When the reaction Ni(tmeda)Cl2* + Al(C2H5)2* → Ni(tmeda)Cl* + Al(C2H5)2Cl* on Al-terminated NiAl(100) (tmeda: tetramethylethylenediamine) is calculated with harmonic transition-state theory on optB88-vdW//rev-vdW-DF2 (remark: the same calculation in rev-vdW-DF2 missed its lab check on barriers; further bonds break past the saddle), the log10(kf/s⁻¹) at 200 °C, per site at unit coverages is 9.0, the log10(kf/s⁻¹) at 300 °C, per site at unit coverages is 9.5, the log10(kf/s⁻¹) at 400 °C, per site at unit coverages is 9.9 and the log10 of the reverse rate constant in s⁻¹ at 300 °C, per site at unit coverages is 9.1.

When hexafluoroacetylacetone (enol) adsorbed on a free monolayer of WSe2 (coverage 0.66 per nm², intact) is calculated with r2SCAN+rVV10, the nearest nonbonded approach of adsorbate C to surface Se is 3.42 Å and the largest Δr(C–F) upon adsorption is 0.019 Å.

When an antiparallel bilayer of GaSe-type AlS on PtS2 midway between AbC AccA and AbC BaaB stacking (sites lettered from the bottom, anions in capitals, strained to a common lattice) is calculated with optB86b-vdW (remark: not checked against measurements), the energy relative to AbC AccA stacking is 18.15 meV per unit cell, the interlayer separation measured between the facing planes of atoms is 3.156 Å and the electrostatic potential difference (vacuum above minus vacuum below) is 175.0 mV.

When N-site C complexed with Si-site B in sinoite (Si2N2O) (charge -1, spin 1/2, about C1 symmetry, nucleus: C with 1 B at 1.63 Å and 2 Si at 1.81 Å, part of the defect and with the most spin) is calculated with DD-PBE0 on HSE06 geometries, the ¹³C Fermi contact term a is 67.0 MHz, the dipolar ¹³C hyperfine coupling constant T (A∥ = a_iso + 2T) is 67.4 MHz and the local spin population from Voronoi analysis is 0.801 electrons.

We ran r2SCAN+rVV10 on a free-standing (-111) slab of monoclinic (P21/c) ZrO2 with 5 cation layers (at -3% biaxial strain, bare) (remark: this method missed its lab check) and found that its interlayer relaxation between cation layers 1 and 2 relative to the bulk (numbered from the surface, averaged over both faces) is 1.5 % and its interlayer relaxation between cation layers 2 and 3 relative to the bulk (numbered from the surface, averaged over both faces) is 1.7 %.

When F on O's site in amorphous In-Ga-Zn oxide (In:Ga:Zn = 3:1:2) (at an O site originally bonded to Zn at 1.94 Å, Ga at 1.95 Å, Zn at 2.06 Å, In at 2.24 Å, Fermi level at the conduction band minimum, against ½F2 and ½O2) is calculated with r2SCAN (remark: a learned potential made the glass; not checked against measurements; one site in one model; may include the glass's own relaxation; includes a lasting rearrangement of the glass), the formation energy in charge state +1 is -1.62 eV.

We ran RPBE//rev-vdW-DF2 on the reaction Ru(Me-amd)2(CO)2* → Ru(Me-amd)2(CO)* + CO* on Ru(10-15) precovered with 5.9 NH per nm² (1.69 nm² cell, Me-amd: N,N'-dimethylacetamidinate) (remark: the layer rearranges into a higher form than its reference, and a lower one may exist; the search may have missed a lower arrangement of the layer; the reactant is unbound in this method, so this means little) and found that its activation barrier relative to the adsorbed reactant is 0.35 eV.

When the reaction Si-O + NH3 → Si-NH2 + H-O of one molecule with one Si-O bond in amorphous HfSiO4 (at one 1.59 Å bond picked for a low transition state, with the attacked Si bonded to 4 O, and the leaving O to 1 Si and 1 Hf at an angle of 117° to the bond) is calculated with PBE0-D3(BJ) on r2SCAN+rVV10 geometries (remark: a learned potential made the glass; the attacked bond doesn't fully break), the calculated transition-state band gap at Γ is 6.01 eV and the calculated zone-center band gap of the reacted supercell is 6.79 eV.

We ran r2SCAN+rVV10 on the band of the Ti-Cl stretch of Cl bonded to Mo and Ti (one mode per cell) at the reacting site after the step TiCl2* → TiCl* + Cl* (earlier: TiCl4 dissociates at its bond to Cl, then the fragment gives Cl to the face) on clean Mo(110) (1.1 nm² cell) (remark: not checked against measurements; the product may have lower forms) and found that its out-of-plane IR intensity per cell is 4.8 km/mol.

When cleavage fracture on (110) planes in BeTe (F-43m) (cut between atomic planes 2.00 Å apart, with Be and Te outermost on both sides) is calculated with PBEsol on rescaled r2SCAN geometries (remark: not checked against measurements), the relaxed W_sep (1×1 cell, total for the two surfaces) is 1.055 J/m^2, the unrelaxed cleavage energy (total for both faces) is 1.779 J/m^2 and the ideal cleavage strength (rigid separation, estimated at the opening where the r2SCAN stress peaks) is 12.5 GPa.

When an unsupported 6-cation-layer (010) slab cleaved from ferroelectric o-Hf0.5Zr0.5O2 (Pca21) (polar axis c, Hf and Zr in alternate planes, 2×1 cell, bare, doped with 2 La for Hf and 1 O vacancy per 53 Å² cell, dopants in the second cation layer) is calculated with PBEsol on r2SCAN+rVV10 geometries (remark: not checked against measurements; includes a move of the O vacancy to the surface), the energy of solution of lanthanum from hexagonal La2O3, forming monoclinic HfO2 is -0.021 eV per La and the change in vacuum-level discontinuity on dopant incorporation (surface near the dopants minus remote surface) is -0.67 eV.

When Hf-site Lu in monoclinic HfO2 (charge 0, spin 1/2, about C1 symmetry, nucleus: O with 2 Hf at 2.11 to 2.21 Å and 1 Lu at 2.25 Å, with the most spin) is calculated with DD-PBE0 on HSE06 geometries (remark: a lower, rearranged state exists), the a_iso(¹⁷O) is -40.8 MHz, the anisotropic part b of the ¹⁷O hyperfine interaction (A∥ = a_iso + 2b) is -117 MHz, the nuclear quadrupole coupling constant of ¹⁷O is -13.9 MHz and the local spin population from Voronoi analysis is 0.779 electrons.

When a near-interface Si dangling bond with two O and one Si back-bonds at SiO2 on Si(110) (1.4 Å into the amorphous SiO2 from interface 1, total charge 0, reaction: Si-H + HCl → Si-Cl + H2) is calculated with RPBE (remark: one path at one site in one model; not checked against measurements), the forward reaction barrier is 1.27 eV.

We ran HSE06 on Mn interstitial impurity inside a free-standing trigonal-prismatic (2H) MoSe2 monolayer (remark: the same atoms are lower as another defect; such sites, shapes and spins missed their lab check) and found that its Bader partial charge on the Mn atom, cell charge -1 is 0.69 e.

We ran HSE06 on Al-site Y complexed with Al-site Ti in w-AlN (charge 0, spin 1/2, about Cs symmetry, nucleus: Al with 4 N at 1.88 to 1.92 Å, 2.99 Å from the atom with the most spin) (remark: the isotropic part lacks core polarization) and found that its ²⁷Al principal hyperfine constant Aii (smallest in magnitude) is 19.6 MHz, its aluminum-27 A-tensor principal value ranked second by magnitude is 20.6 MHz and its largest-magnitude principal component of A(²⁷Al) is 22.6 MHz.

When gaseous SbCl3(NMe3)⁻ (doublet, anion of: trichloro(trimethylamine)antimony) is calculated with ωB97X-D3(BJ), the Hirshfeld atomic charge of Sb is 0.27 e, the Hirshfeld q_min(Cl) is -0.45 e, the most positive Hirshfeld charge on a single Cl atom is -0.34 e, the Hirshfeld charge on the trimethylamine ligand is -0.04 e, the Hirshfeld Nα − Nβ for the Sb atom is 0.81 and the min. Hirshfeld spin on one Cl atom is 0.05.

When an O atom (bonded to 1 In and 3 Zn; 3.89 Å from the defect) at an O vacancy (charge +2; the missing O was bonded to 1 In and 3 Zn; nearest metals Zn at 2.3 Å, In at 2.3 Å, Zn at 2.6 Å, Zn at 2.7 Å and Zn at 2.7 Å) in amorphous InZnO_x (In/Zn = 1/3) is calculated with HSE06 on r2SCAN geometries (remark: such values missed their lab check; a learned potential made the glass), the ¹⁷O quadrupole coupling constant (C_Q) is 1.37 MHz.

We ran r2SCAN + T-matrix on C-site Zr in 3C-SiC (F-43m) (charge +2, Zr relaxed off the site, like an interstitial beside a vacancy) (remark: not checked against measurements; the defect's scattering is probably a little low; a charged defect's resonance can depend on the cell's size) and found that its lowest resonant phonon-scattering frequency, sharp or broad, from the scattering phase shifts is 5.0 THz.

We ran HSE06 on an N atom (bonded to 3 Ga at 1.83 to 1.84 Å; 0.0 Å from the defect's centre; 1.0 Å into the GaN from the interface at the N face (000-1) of GaN) at an N dangling bond (backed by three Ga) (charge -1; 1.0 Å into the GaN from the interface at the N face (000-1) of GaN) in a stack of GaN capped with SiO2 on its polar surfaces (remark: one small model of the interface) and found that its IAO partial charge on N in the ground state is -0.92 e.

We ran PBEsol on diffusion of the pair of substitutional As and a vacancy on Si sites along the Σ5 (001) twist grain boundary in diamond-cubic Si (charge 0) (remark: not checked against measurements) and found that its energy change on moving the defect from bulk silicon to its segregation site (negative if trapped) is -1.75 eV.

We ran r2SCAN+rVV10//rev-vdW-DF2 on the reaction Rh(C2H4)2(acac)* → Rh(C2H4)(acac)* + C2H4* on Rh(111) precovered with 11.4 Al per nm² (1.57 nm² cell, acac: acetylacetonate) (remark: the same calculation in rev-vdW-DF2 missed its lab check on clean surfaces' barriers; the layer has a lower arrangement that the search missed; the barrier may be far too high, as the path may not begin at the reactant's lowest pose; the surface itself rearranges; the energy of spin polarization is rev-vdW-DF2's; the search may have missed a lower arrangement of the layer; the slab's lower magnetic state isn't used; the clean surface's value is doubtful; it binds differently on the clean surface) and found that its ETS(covered) − ETS(clean), both relative to the gas phase is -1.40 eV.

When interstitial H complexed with As-site Se in zinc-blende GaAs (charge +1, spin 1/2, about C3v symmetry, nucleus: Se with 1 H at 1.76 Å and 3 Ga at 2.52 to 2.53 Å, part of the defect and with the most spin) is calculated with PBEsol on HSE06 geometries (remark: this charge is never the stable one; the isotropic part lacks core polarization; in a test radical the isotropic part was over 25% off the all-electron value), the selenium-77 isotropic hfcc is 252 MHz and the anisotropic ⁷⁷Se hyperfine coupling constant b (A∥ = a + 2b) is 170 MHz.

We ran r2SCAN+rVV10 on polar orthorhombic (Pca21) HfO2 with Cr on 12.5% of the cation sites and compensating vacancies on 3.12% of the O sites (stress-free, one quasi-random Hf28Cr4O62 cell, uniform polarization reversal with the polar and spacer layers swapping roles) (remark: another path to the same state is lower) and found that its transition-state volume per cation is 34.76 Å3 and its calculated bandgap energy (at the transition state) is 1.4 eV.

We ran r2SCAN+rVV10 on the band of the O-H stretch of hydrogen-bonded OH bonded to Si (one mode per cell) at the reacting site after the step O-SiMe3* + AlCl3 → O-AlCl2* + SiMe3Cl (earlier: SiMe3(NMe2) binds at O-H and loses NMe2 as HNMe2) on α-cristobalite SiO2(101) surface with 4.9 single silanol groups per nm² (1.6 nm² cell) (remark: such values missed their lab check in r2SCAN+rVV10; the product may have lower forms; rough for a hydrogen-bonded group) and found that its Morse-corrected vibrational frequency is 3392 1/cm.